In4Te2SeS, sheet by PBEsol (remark: doubtful) => CBM depth below vacuum 4.2 eV
In₃GaTe₄, freestanding sheet by HSE06@PBE => CBM depth below vacuum 3.9 eV
Al₂NCl, freestanding sheet by PBEsol => CBM depth below vacuum 3.0 eV
GaS, sheet, +0.5% uniaxial strain in its plane, at right angles to a shortest lattice vector by RPBE => CBM depth below vacuum 3.7 eV
SnS, freestanding sheet by HSE06@PBE => CBM depth below vacuum 3.0 eV
PbO, sheet by rVV10 => CBM depth below vacuum 2.5 eV
Sn2SSe, sheet, +2.4% uniaxial strain along a shortest lattice vector by SCAN (remark: doubtful) => CBM depth below vacuum 3.4 eV
In2SeS, sheet by r²SCAN => CBM depth below vacuum 3.7 eV
GeBiSbTe₄, freestanding sheet by r²SCAN (remark: doubtful) => CBM depth below vacuum 4.1 eV
LiBiBr₄, freestanding sheet, +1% in-plane biaxial strain by LDA => CBM depth below vacuum 5.0 eV
BAs, freestanding sheet by r²SCAN => CBM depth below vacuum 4.1 eV
ZrNBr, sheet by HSE06@PBE => CBM depth below vacuum 4.0 eV